DFT results

zirconium nitride in Fm-3m, Ga_Zr defect by DFT (r2SCAN) => Ga Bader charge 1.58 e, atomic magnetic moment of gallium 0 μB, shortest Ga-N interatomic distance 2.20 Å
monoclinic HfO2 in P21/c, Sn on Hf's site next to Ta on Hf's site, net spin 1 μB at charge 0 and 0 μB at charge -1 by DFT (r2SCAN) (remark: one charge is never the lowest (negative U); such values missed their lab check) => lattice relaxation energy in charge state 0, starting from the relaxed structure of charge state -1 1.06 eV, S_HR in charge state 0, from the geometry of charge state -1 33, accepting-mode phonon energy ħΩ for charge state 0, along the 0/-1 configuration coordinate 26 meV, lattice relaxation energy in charge state -1, starting from the relaxed structure of charge state 0 1.03 eV, S_HR in charge state -1, from the geometry of charge state 0 22, accepting-mode phonon energy ħΩ for charge state -1, along the 0/-1 configuration coordinate 39 meV
amorphous In-Ga-Zn oxide (In:Ga:Zn = 1:3:2), O atom (of a hydroxyl; neighbours Zn at 2.07 Å (which has 4 O), In at 2.12 Å (5 O); H at 0.974 Å; 0.97 Å from the defect) at interstitial H (charge +1; as a hydroxyl; nearest metals Zn at 2.4 Å, Zn at 2.5 Å, In at 2.6 Å, Ga at 2.6 Å and In at 2.7 Å), 1 eV broadening, energy scale calibrated to ZnO's measured peak by r2SCAN with a full core hole (remark: not checked against measurements; a learned potential made the glass) => peak absorption cross section at the oxygen K edge (1st peak out of 2) 1.38 Mb, σ_abs at O K-edge peak 2 of 2 1.31 Mb
amorphous Ga-Zn oxide (Ga:Zn = 1:1), Ga atom (bonded to 4 O; 3.64 Å from the defect) at an O vacancy (charge +2; the missing O was bonded to 2 Ga and 1 Zn; nearest metals Zn at 1.5 Å, Ga at 2.1 Å, Ga at 2.9 Å, Zn at 3.1 Å and Ga at 3.3 Å) by DFT (r2SCAN) (remark: such values missed their lab check; a learned potential made the glass; includes a lasting rearrangement of the glass) => C_Q(⁷¹Ga) -16.7 MHz, electric field gradient asymmetry parameter 0.69
bare (101) surface of anatase TiO2, intact adsorbed H2S, coverage 0.86 × 10¹⁴ cm⁻² by r2SCAN on r2SCAN+rVV10 geometries => change in the vacuum energy level from the adsorbate-free to the adsorbate-covered surface -0.22 eV
bare Cu(111), O atom (in ClO2W; bonded to W, and to Cu of the surface; one of 2 alike) of reacted WO2Cl2 (split into ClO2W (on Cu) and Cl (on Cu)), coverage 1.14 per nm² by PBEsol ΔSCF on r2SCAN+rVV10 geometries (remark: not checked against measurements; other products may be lower) => O 1s binding energy shift relative to O bonded to W in gas-phase WO2Cl2 (work function of the adsorbate-free surface added) -2.90 eV
wurtzite aluminum nitride, Co_Al defect, charge state +1, 5 unpaired electrons by PBEsol (partly with r2SCAN force constants) + T-matrix (remark: not checked against measurements; the defect's scattering is probably a little low; a charged defect's resonance can depend on the cell's size; leaves out scattering by the defect's spin or reorientation) => lowest resonance frequency of phonon scattering from scattering phase shifts, sharp and broad resonances alike 6.1 THz
Cl on O's site in amorphous In-Ga-Zn oxide (In:Ga:Zn = 3:1:1), mean over sites by DD-PBE0 (remark: a learned potential made the glass; not checked against measurements; a lower hop is often missed; one hop doesn't show how mobile it is) => lowest barrier to a single site-to-site hop of Cl, q = +1 1.76 eV
Al0.67Sc0.33N in the sodium chloride structure with Hf occupying 2.08% of the cation positions and C occupying 2.08% of the anion positions, cell and ions relaxed to zero stress, single Al31Sc16HfCN47 SQS cell by r2SCAN+rVV10 (remark: this method missed its lab check) => energy relative to the wurtzite phase 96.7 meV per formula unit
rocksalt magnesium oxide, N_O–N_O center, energetically preferred configuration in each charge state by DD-r2SCAN (remark: the supercell may bias an open shell's anisotropy; not checked against measurements) => minimum dE_f/dε over defect orientations for biaxial tensile strain in the (001) plane, q = -1, E_F at the VBM -123 meV/%, biaxial strain coefficient of the defect formation energy ((001) plane, tensile positive), highest value over all orientations, charge state -1, Fermi energy at the valence-band edge -92 meV/%, strain derivative of the defect formation energy for uniaxial stress along [110] (tensile strain positive), charge state -1, E_F at the VBM, minimum over defect orientations -92 meV/%, strain coefficient of the formation energy (tension positive) for uniaxial loading along [110] with free lateral relaxation, most positive over orientations, charge -1, Fermi level at E_V 6 meV/%
the aqueous cleavage of the Si-Si bond of SiF3-Si(SiH3)2GeH3 (a cluster model of SiGe) by water, 3 further explicit waters, in pure water, associative path by ωB97M-V/SMD//B3LYP-D4 (remark: this method missed its lab check; the change with temperature is unreliable) => Δ‡G at 80 °C (greatest increase from the reactants or any preceding local minimum) 81.5 kJ/mol, log10 of the Eyring rate constant per bond (s⁻¹) in pure water at 80 °C 0.8, Δ‡G at 160 °C (greatest increase from the reactants or any preceding local minimum) 95.0 kJ/mol, log10 of the Eyring rate constant per bond (s⁻¹) in pure water at 160 °C 1.5
InAlP2 (space group P-4m2) in which Cd replaces 6.25% of the In atoms (6.8×10²⁰ cm⁻³), ordered alloy, periodic dopants in charge state q = 0, undoped lattice parameters from r2SCAN, w/o SOC by LAK on r2SCAN geometries (remark: not checked against measurements) => energy of the conduction valley at 0.21 along Γ→Z above the CBM, undoped host 0.137 eV, Δ(E_valley − E_CBM) on doping for the conduction valley at fraction 0.21 from Γ toward Z 0.000 eV, conduction valley energy at R relative to the CB edge, undoped host 0.323 eV, Δ energy of the R conduction valley above the CBM, doped vs. undoped 0.003 eV